Calculated properties

NaCrP2S6 (Fdd2) / r²SCAN / formation energy per atom -0.73 eV atom⁻¹
AcBiO6Th (Imm2, No. 44), (013)-oriented surface / r²SCAN / surface energy 0.35 J/m2
β-Ge2Mo, non-spin-polarized / r2SCAN+rVV10 / formation energy per atom -0.14 eV atom⁻¹
Mn3Pb (Cmcm, No. 63), (100)-oriented surface / r²SCAN / surface energy 0.83 J/m2